DFT results

Crystal & Symmetry & Theory & Remark & ΔHf [eV/atom] \\
\hline
Ag-Cu-Sn compound AgCu₃Sn₃ & I4mm, no. 107 & MACE-MPA-0 (machine-learned potential) & - & 0.1 \\
titanium cobalt selenide (Ti₄CoSe₈) & C2/m, no. 12 & GGA-PBEsol & - & -1.1 \\
Sn₂Cd₆Se₆TeS & Imm2, no. 44 & optPBE-vdW & doubtful: it includes the strain energy of another functional's geometry & -0.5 \\
Zn3SnSe2Te2 & P4/mmm & AM05 & doubtful: it includes the strain energy of another functional's geometry & -0.2 \\
La3B2C2O2 & C2/m & HSE & doubtful: it includes the strain energy of another functional's geometry & -1.4 \\
hafnium zirconium carbide (Hf₂Zr₇C₆) & P1, no. 1 & GGA-PBEsol & - & -0.8 \\
Ti3VN4 & Cmmm & DFT-LDA & doubtful: it includes the strain energy of another functional's geometry & -2.0 \\
sodium lithium molybdenum oxide (NaLi₂MoO₄) & P4̄2₁m, no. 113 & DFT-LDA & doubtful: it includes the strain energy of another functional's geometry & -1.8 \\
YGeNO₂ & I2₁2₁2₁, no. 24 & r²SCAN & - & -2.1 \\
B2 VRu & - & PET-OMat-S (machine-learned potential) & - & -0.2 \\
Be-Fe-Pb compound Be₄FePb & F4̄3m, no. 216 & GGA-PBEsol & - & 0.2 \\
V-Mn compound V₄Mn & I4/m, no. 87 & HSE & - & 0.2 \\
Mg-Au compound Mg₅Au₃ & Cmmm, no. 65 & HSE & doubtful: it includes the strain energy of another functional's geometry & -0.5 \\
K2InH5 & P4/mmm & PET-OMAD-S (machine-learned potential) & - & -0.1 \\
Sb₈O₈Te₃S & P4/mmm, no. 123 & GGA-PBEsol & - & -0.9 \\
cobalt zinc tin silicide (Co₂Zn₂SnSi) & Amm2, no. 38 & GGA-PBEsol & - & -0.1 \\